Computed values

DD-PBE0 on HSE06 geometries run on monoclinic zirconia, Mn at the Zr position (Mn_Zr), charge +1, spin 2, about C1 symmetry, nucleus: Mn with 6 O at 1.83 to 2.05 Å, part of the defect and with the most spin (remark: transition-metal guests' couplings missed their lab check; the orbital term is left out, and may be large) finished: ⁵⁵Mn Fermi contact parameter = -98.5 MHz, ⁵⁵Mn anisotropic hyperfine coupling b (A∥ = a + 2b) = 6.06 MHz
r2SCAN+rVV10 run on vitreous InGaZnO4, reaction Ga-O + H2O → Ga-OH + H-O of one molecule with one Ga-O bond, at a typical 1.87 Å Ga–O bond (attacked Ga with CN = 5 to O, leaving O bound to 1 Ga + 2 Zn + 1 In, angles 103°, 106° and 131° to the bond) (remark: this method missed its lab check on reaction energies; a learned potential made the glass; other bonds change too; the search is unsure in glasses with a metal; the attacked bond doesn't fully break) finished: ΔG_rxn (25 °C, each gas at 1 bar) = 0.61 eV, ΔG_rxn (400 °C, each gas at 1 bar) = 1.29 eV, ΔG_rxn (900 °C, each gas at 1 bar) = 2.16 eV
DFT-r2SCAN run on Cu3Al in Pmmn, free-standing 1.34 nm thick (001) film, with the a axis shorter than b, 12 atomic layers, both faces Al/Cu-terminated and cut 0.77 Å above the next Cu layer finished: relaxed interlayer spacing d_1,2 (layers numbered from the top) = 0.606 Å, relaxed interlayer spacing d_2,3 (layers numbered from the top) = 1.558 Å, relaxed interlayer spacing d_3,4 (layers numbered from the top) = 0.705 Å
rev-vdW-DF2 run on W(CH2)(CH3)5/W(110) adsorption system (remark: this method missed its lab check; some starts fell apart, so it may be short-lived) finished: formation energy E_f with respect to solid tungsten and gaseous CH4 and H2 = 3.90 eV
DFT-r2SCAN run on Ti substituting for Si at the (211) twin boundary in C11b MoSi2, one impurity atom per 0.85 nm² (remark: not checked against measurements) finished: ΔE_seg for the lowest-energy segregation site, bulk MoSi2 substitutional reference (negative = attractive) = -2.22 eV
r2SCAN+rVV10 run on (Ca, W)-codoped t-Hf0.5Zr0.5O2 (P42/nmc) with dopants on 3.12% and 3.12% of cation sites, respectively, no applied stress, one SQS realization with cell contents Hf15Zr15CaWO64 finished: effective coordination number of Ca = 7.7, mean bond length of calcium atoms = 2.342 Å, effective coordination number of Hf = 6.6, mean bond length of hafnium atoms = 2.137 Å, effective coordination number of Zr = 6.6, mean bond length of zirconium atoms = 2.149 Å
RPBE on rescaled r2SCAN geometries run on TiSi2 in Cmcm, free-standing 4.96 nm thick (010) film, 36 atomic layers, both faces Si-terminated and cut 1.99 Å above the next Ti layer, 300 K, current along [100] (remark: not checked against measurements) finished: ballistic Landauer conductance per unit width at μ − E_F = -0.2 eV = 27.1 G₀/nm, ballistic Landauer conductance per unit width at μ − E_F = -0.1 eV = 25.9 G₀/nm, ballistic Landauer conductance per unit width at μ − E_F = +0.1 eV = 21.8 G₀/nm, ballistic Landauer conductance per unit width at μ − E_F = +0.2 eV = 22.1 G₀/nm
r2SCAN+rVV10 run on aniline adsorbed on bare zinc-blende ZnS(110), adsorbed as the whole molecule, 0.82 per square nanometre finished: Bader charge on the adsorbate (net, positive for electron loss) = 0.11 e, adsorption-induced vacuum level shift = -0.87 eV
DFT-r2SCAN run on indium zinc oxide (amorphous, 1 In per 5 Zn), Zn atom (with a share of the trapped electrons; neighbours O at 1.97, 2.04 and 2.16 Å; nearest metal In at 2.61 Å; 3.68 Å from the defect) at an O vacancy holding one H (charge -1; as H on metal; the missing O was bonded to 2 In and 2 Zn; nearest metals Zn at 1.8 Å, In at 2.3 Å, In at 2.4 Å, Zn at 2.7 Å and Zn at 3.6 Å) (remark: such values missed their lab check; a learned potential made the glass; it may ionize in a larger cell; metals trap two of the electrons, and in HSE06 such forms are almost never as stable as charge +1; the sign means little, as η is near 1) finished: zinc-67 quadrupolar coupling C_Q = -12.5 MHz, asymmetry η_Q of the quadrupole coupling tensor = 0.87
DFT-PBEsol run on Sc2Al in P6_3/mmc, random distribution of Sc on the Al sublattice, 5.9 defects per 100 lattice sites, i.e. 18% of the Al sublattice finished: closest Al···Al contact = 3.55 Å, minimum Al–Sc nearest-neighbor distance = 2.77 Å, closest Sc···Sc contact = 2.77 Å
DFT-HSE06 run on tetragonal strontium titanate, Cr at the Ti position (Cr_Ti), charge 0, spin 1, about C1 symmetry, nucleus: O with 1 Ti at 1.89 Å, 1 Cr at 1.97 Å and 2 Sr at 2.69 to 2.70 Å, 1.97 Å from the atom with the most spin (remark: some of the distortion may be the host's own) finished: Fermi contact hyperfine coupling a_iso of ¹⁷O = 1.88 MHz, ¹⁷O dipolar hyperfine coupling T (A∥ = a_iso + 2T) = 1.63 MHz, quadrupolar coupling constant χ of oxygen-17 = -2.75 MHz, asymmetry of the EFG tensor = 0.03, site spin magnetisation (Voronoi-cell integration) = 0.025 electrons, site-projected net spin of s character (PAW sphere) = -0.001 electrons
DFT-r2SCAN run on cubic aluminum arsenide, C-Te pair (C_As–Te_As), charge state 0 (remark: such values missed their lab check; one k-point can split like atoms by about 0.3 eV) finished: initial-state E_B(defective) − E_B(pristine) for As 3d, averaged over 2 atoms 4.4 Å from the defect center = -0.09 eV, initial-state E_B(defective) − E_B(pristine) for As 3d, averaged over 4 atoms 5.2 Å from the defect center = -0.12 eV, initial-state ΔBE(As 3d) vs. defect-free crystal (single atom at r = 5.9 Å from defect center) = -0.13 eV, initial-state ΔBE(As 3d) vs. defect-free crystal (single atom at r = 6.1 Å from defect center) = 0.15 eV